Simulation summary

We ran r2SCAN meta-GGA on H interstitial in an amorphous In-Ti mixed oxide (In:Ti = 5:1 by moles of metal) (charge state +1, H forms a hydroxyl on an O with three In neighbours (2.13, 2.19, 2.25 Å), nearest other O 1.63 Å from H) (remark: a learned potential made the glass; this method's wavenumbers just missed their lab check) and found that its harmonic wavenumber of the O–H stretching mode is 3086 cm^-1, its bond length d(O-H) is 0.996 Å and its net Bader charge of H is 0.64 e.
When one impact of a neutral 25 eV C atom on bare Si(100), with buckled dimers (p(2×2)) (incident along the normal, aimed at a point 0.1 Å from the highest Si atom, on a line that passes 0.10 Å from Si at the top and 1.82 Å from Si 1.4 Å below the top, slab at 0 K, at the moment of the greatest force on the projectile) is calculated with PBEsol on r2SCAN geometries (remark: not checked against measurements; one trajectory, not a mean), the relative potential energy (reference: substrate at rest, projectile far from the surface) is 16.62 eV.
When Mg on Si's site next to N on C's site in 4H-SiC (P63mc) (4H polytype, charge +1, spin 1, on the hexagonal site of C and the quasi-cubic site of Si, about Cs symmetry, nucleus: Si with 4 C at 1.85 to 1.88 Å, 1.85 Å from the atom with the most spin, mean of 2 alike, the lower in isotropic coupling's size of 2 such) is calculated with DD-PBE0 on HSE06 geometries (remark: the isotropic part lacks core polarization), the Fermi-contact hyperfine coupling a for silicon-29 is 10.7 MHz and the ²⁹Si anisotropic HFCC A_aniso (A∥ = A_iso + 2A_aniso) is -0.54 MHz.
We ran r2SCAN meta-GGA on an O atom (bonded to 1 Ga and 3 Zn; 2.55 Å from the defect) at an O vacancy with one H 2.6 Å away (charge -1; as H on metal; the missing O was bonded to 1 Ga and 2 Zn; the metals nearest to the vacant site are Zn at 1.4 Å, Zn at 1.5 Å, Zn at 1.8 Å, Ga at 2.5 Å and Zn at 2.9 Å) in gallium zinc oxide (amorphous, 1 Ga per 5 Zn) (remark: not checked against measurements; a learned potential made the glass; it may ionize in a larger cell; metals trap two of the electrons, and in HSE06 such forms are almost never as stable as charge +1; without the cell's charged background, about 0.2 eV higher per unit of positive charge; with the core hole its sign may differ) and found that its O 1s binding energy shift in the initial-state approximation, relative to the O mean in the pristine film is 0.01 eV and its O 1s binding energy shift in the initial-state approximation, relative to the same atom without the defect is 0.18 eV.
We ran ωB97M-V/SMD//B3LYP-D4 on the third transition state in the aqueous oxidation of the Ge-Si bond of Ge(OH)F2-SiH3 (a cluster model of SiGe) by HO2⁻ (3 further explicit waters, etchant at 1 mol/L, multistep oxidation; at this point: 2 Ge-O bonds form and O-O breaks) and found that its IAO charge on the central Ge atom is 1.00 e, its IAO charge on the leaving Si is 1.02 e and its Wiberg bond index of the forming Ge–O bond is 0.33.
We ran rev-vdW-DF2 on the reaction RuCl2(CO)3* → RuCl2(CO)2* + CO* on Ru(0001) precovered with 3.9 CH3 per nm² (1.02 nm² cell) and found that its ruthenium-carbon distance in the activated complex (bond being broken) is 3.15 Å, its magnitude of the imaginary frequency at the transition state in the rigid-slab approximation is 117 cm^-1, its Q_ads^TS (Bader, net) is -1.43 e and its E_ZPE(TS) − E_ZPE(IS) is -0.01 eV.
We ran transition-state theory on RPBE with r2SCAN+rVV10's prefactor on one adsorbed Au atom on an Pt(100) substrate (remark: the same calculation in r2SCAN+rVV10 missed its lab check on barriers; the prefactor is assumed, and may be tenfold off) and found that its k_ex per path, adatom ↔ surface atom (T = 25 °C) is 730 s⁻¹, its k_ex per path, adatom ↔ surface atom (T = 100 °C) is 57000 s⁻¹, its k_ex per path, adatom ↔ surface atom (T = 250 °C) is 8.3e+06 s⁻¹ and its k_ex per path, adatom ↔ surface atom (T = 400 °C) is 1.3e+08 s⁻¹.
We ran HISS on a Ga vacancy near the GaN(0001)/HfO2 interface (interface 1 between Ga-polar GaN (0001) and HfO2, 3.5 Å into the GaN, site with 4 N bonds, ε_F at VBM of GaN, α-Ga reference) (remark: one site in one model; a hybrid's energy for a metal is a doubtful reference; not checked against measurements) and found that its ΔE_f, charge state -1 is 9.00 eV, its ΔE_f, charge state -2 is 11.02 eV and its ΔE_f, charge state -3 is 13.52 eV.
When a S_i center in TiAl3 (I4/mmm) (lowest-energy site, S coordinated by 2 Ti and 4 Al, relative to gas-phase S2) is calculated with r2SCAN meta-GGA (remark: not checked against measurements), the solution energy without ZPE correction is 1.41 eV and the E_sol (with ZPE) is 1.45 eV.
When a freestanding 1.3-nm-thick (110)-oriented thin film of Al3Sc (Pm-3m) (thickness 9 atomic layers, two Al-terminated surfaces, plus an ordered top-side F adlayer, areal density 4.2 at./nm², T = 300 K, I ∥ [001]) is calculated with PBEsol on rescaled r2SCAN geometries (remark: not checked against measurements), the ballistic conductance per unit width at E − E_F = -0.2 eV is 9.49 G₀/nm, the ballistic conductance per unit width at E − E_F = -0.1 eV is 10.2 G₀/nm, the ballistic conductance per unit width at E − E_F = +0.1 eV is 8.75 G₀/nm and the ballistic conductance per unit width at E − E_F = +0.2 eV is 8.26 G₀/nm.
When an F atom (in F3S; bonded to S; F-S 1.75 Å; one of 2 alike) of reacted SF4 (split into F3S (on Ge) and F (on Si)) on Si0.5Ge0.5(100)-2×1 with 1 ML of H (one on every dimer atom) (θ = 0.82 nm⁻²) is calculated with HSE06 ΔSCF on r2SCAN+rVV10 geometries (remark: not checked against measurements; one random arrangement of the alloy; other products may be lower), the F 1s chemical shift referenced to gas-phase SF4, mean of 4 F bonded to S is -5.28 eV.
When solute Ta atoms in W2C (P-31m) (element-rich limits at μ_i = μ_i(pure element) or where a vacancy formation energy reaches zero, other compounds neglected) is calculated with RPBE on r2SCAN geometries (remark: the same calculation in r2SCAN missed its lab check), the equilibrium activation energy for diffusion by the W vacancy mechanism, relative to its most stable site (W-rich limit) is 4.39 eV and the activation energy for W-vacancy-mediated diffusion at equilibrium under C-rich conditions, referenced to the most stable site is 4.34 eV.
We ran DD-r2SCAN on Fe on La's site in hexagonal La2O3 (P-3m1) (net spin 5 μB at charge +4 and 4 μB at charge +3) (remark: the same atoms are lower as another defect; may be a broken-symmetry spin state; the host itself traps this carrier about as well) and found that its trap level E_t − E_v (3+/4+) is 0.47 eV and its trap depth E_c − E_t (3+/4+) is 5.56 eV.
When the band of the bend of OH bonded to Si (mixed with the Si-O stretch of OH bonded to Si; motion of the slab's own bonds; 2 modes per cell) at the reacting site before the step O-H* + SiPh(OMe)3 → O-SiPh(OMe)2* + MeOH on α-cristobalite SiO2(101) slab bearing 4.9 single silanols (≡Si-OH) per square nanometer of surface (cell area 1.6 nm²) is calculated with r2SCAN+rVV10 (remark: such values missed their lab check in r2SCAN+rVV10), the harmonic vibrational frequency (intensity-weighted average) is 984 cm^-1.
When a Pt_Hf center in HfZrO4 (Pc) (polar orthorhombic phase, Hf and Zr in alternate (001) planes, charge -1, spin 1/2, about C1 symmetry, nucleus: O with 1 Pt at 2.07 Å, 2 Zr at 2.18 to 2.27 Å and 1 Hf at 2.26 Å, 2.07 Å from the atom with the most spin) is calculated with DD-PBE0 on HSE06 geometries, the a_iso(¹⁷O) is -8.01 MHz, the ¹⁷O anisotropic HFCC A_aniso (A∥ = A_iso + 2A_aniso) is -2.37 MHz, the nuclear quadrupole coupling constant of ¹⁷O is -4.47 MHz and the net unpaired spin inside the atomic Voronoi polyhedron is 0.011 electrons.
We ran DD-PBE0 on HSE06 geometries on Ti on Mg's site next to a vacancy of Mg in MgO (Fm-3m) (charge +1, spin 1/2, about Cs symmetry, nucleus: O with 5 Mg at 2.01 to 2.05 Å, 3.05 Å from the atom with the most spin) (remark: HSE06, which gave the structure, may spread the hole too far) and found that its a_iso(¹⁷O) is -3.89 MHz, its ¹⁷O anisotropic HFCC A_aniso (A∥ = A_iso + 2A_aniso) is -4.67 MHz, its nuclear quadrupole coupling constant of ¹⁷O is 1.02 MHz and its net unpaired spin inside the atomic Voronoi polyhedron is 0.025 electrons.
We ran RPBE//r2SCAN+rVV10 on the ligand transfer O* + POCl3 → O-POCl2* + Cl*, which hands Cl to a top In atom (originally bonded to 5 O) on (111)-oriented bixbyite In2O3 with a clean surface (1.78 nm² surface cell) (remark: not checked against measurements; the ligand ends on another atom) and found that its transition-state energy relative to the initial state of the path is 0.68 eV, its relative energy of the transition state, with the separated reactants as zero is 0.62 eV, its reverse reaction barrier is 2.11 eV and its overall barrier height, max(E_j − E_i) for state j after state i is 0.68 eV.
When an O atom (in C5H7O2; bonded to C, and to Zr of the surface) of reacted acetylacetone (enol) (split into C5H7O2 (on Zr) and H (on O)) on hydroxylated monoclinic ZrO2(001) surface (7.5 bridging OH/nm²) (θ = 0.93 nm⁻²) is calculated with r2SCAN on r2SCAN+rVV10 geometries (remark: other products may be lower), the Bader charge on O in the ground state is -1.26 e, the net Bader charge of the core-ionized oxygen atom, core-hole charge included is -0.75 e and the gain in QTAIM electron population of the adsorbate due to the core hole (exaggerates the charge transfer) is 0.17.
When an O atom (bonded to 1 In, 2 Ga and 1 Zn at 1.88 to 2.27 Å) in amorphous In-Ga-Zn oxide (In:Ga:Zn = 4:1:1) (defect-free, quenched sample 7) is calculated with HSE06 on r2SCAN geometries (remark: such values missed their lab check; a learned potential made the glass), the oxygen-17 quadrupolar coupling C_Q is -3.21 MHz.
We ran DD-RSH-CAM on an Er_Bi center in rhombohedral Bi2Te3 (R-3m) and found that its r_min(Er–Te), charge state q = 0 is 3.10 Å and its Er displacement from the ideal lattice site, charge state 0 is 0.16 Å.
When an O vacancy near the HfO2/SiO2/Si0.75Ge0.25(001) interface (Si0.75Ge0.25 strained to Si) (0.9 Å into the amorphous SiO2 from interface 1, the upper (001) face of Si0.75Ge0.25 against SiO2, at a site bonded to 2 Si, Fermi level at the VBM of Si0.75Ge0.25, against O2 molecules) is calculated with r2SCAN meta-GGA (remark: one site in one model; not checked against measurements), the ΔE_f, charge state 0 is 5.43 eV.
We ran HSE06 on r2SCAN geometries on an O atom (bonded to 2 Ga and 1 Zn; 2.93 Å from the defect) at an O vacancy holding one H (charge +1; as H on metal; the missing O was bonded to 1 Ga and 3 Zn; nearest metals Zn at 1.7 Å, Zn at 2.0 Å, Ga at 2.1 Å, Zn at 2.9 Å and Ga at 3.4 Å) in gallium zinc oxide (amorphous, 1 Ga per 1 Zn) (remark: such values missed their lab check; a learned potential made the glass) and found that its oxygen-17 quadrupolar coupling C_Q is 6.08 MHz.
We ran r2SCAN meta-GGA on vacancy-mediated Pd diffusion in ScAl (Pm-3m) (substitutional on the Sc site, paired with V_Sc) (remark: this method missed its lab check; the whole cell distorts, so it may depend on the cell's size; may not be converged with the cell's size; an upper bound) and found that its activation energy of diffusion at a fixed vacancy concentration is 1.52 eV.
When Fe_4/1T-HfS2 (monolayer) (most favorable adsorption geometry found, cluster unreacted with the surface) is calculated with rev-vdW-DF2 (remark: the same calculation in r2SCAN+rVV10 missed its lab check), the cluster binding energy per atom vs. separated adatoms on the surface (positive = bound) is -0.25 eV, the E_detach (one atom to an isolated adatom) is -0.13 eV, the energy per metal atom referenced to the bulk phase of the metal is 1.39 eV and the average energy per atom needed to remove all atoms of the cluster from the surface to vacuum as free atoms is 3.64 eV.